{"formula": "TaVSe5", "sg": "I4mm", "case": "at 1 GPa", "xc": "r2SCAN", "computed electronic band gap [eV]": 0.00}
{"formula": "Ge2SiN4", "sg": "Imma, No. 74", "xc": "PBE", "remark": "doubtful: it includes the strain energy of another functional's geometry", "ΔEf [eV/atom]": -0.23}
{"formula": "L12 Fe3Pt", "sg": "Pm-3m, No. 221", "xc": "SevenNet-l3i5 (machine-learned potential)", "ΔEf [eV/atom]": -0.15}
{"formula": "MoWNb", "sg": "Fmm2, No. 42", "xc": "r2SCAN", "DOS within ~0.2 eV of EF [states/eV per atom]": 0.450, "average Fermi velocity [10⁵ m/s]": 8.414}